With r²SCAN, we obtain for Ce₂H₄Se (R3̄m, No. 166) a volume of 14.7 Å³/atom.
With r²SCAN, we obtain for TiCr2Ir3 (Pmma) an energy of formation of -0.49 eV/atom.
Calculations on SrCuScF6 (C2/m) with r²SCAN yield a density of 4.14 g/cm³, an energy above competing phases of 75 meV/atom and a cohesive energy of 5.22 eV/atom.
With r²SCAN+rVV10, we obtain for Co3MnSe4 (Pmn21) a volume of 21.8 Å³/atom.
Calculations on W₄MnSi₂ (P2₁, No. 4) with r²SCAN (remark: the magnetic order is undecided) yield a net moment of 0.12 μB/atom.
With r²SCAN+rVV10, we obtain for the (010) face of Li₂HgSnTe₄ (Pmn2₁, No. 31) a surface energy of 0.24 J/m2.
Calculations on PdS₂O₇ (P4̄n2, No. 118) with vdW-DF-cx yield a volume of 15.5 Å³/atom.
With r²SCAN, we obtain for the (100) face of PdTiO₄ (P2/c, No. 13) a surface energy of 1.33 J/m2.
With r²SCAN, we obtain for perovskite CaCrO₃ a magnetisation of 0.00 T and a lead of parallel spins over the best other order of -25 meV per magnetic atom.
With r²SCAN, we obtain for Ni₄Pt₃ (R3, No. 146) a net moment of 0.64 μB/atom.
Calculations on NiSc₂O₅ (P1̄, No. 2) with r²SCAN+U yield an energy of formation of -2.69 eV/atom.
Calculations on BeSc₂SiO₆ (P2₁/c, No. 14) with HSE yield a theoretical band gap of 6.53 eV.
With r²SCAN+U, we obtain for Fe3H9S2O15 (P1) a volume of 9.2 Å³/atom.
Calculations on LiScGaZr₂N₅ (P3m1, No. 156) with r²SCAN yield a volume of 12.0 Å³/atom.
Calculations on Al₇C (P2₁/c, No. 14) with r²SCAN yield an energy of formation of 0.01 eV/atom.
With r²SCAN, we obtain for TiFeCoSn (F-43m) a shear modulus of 93 GPa and a Young's modulus of 231 GPa.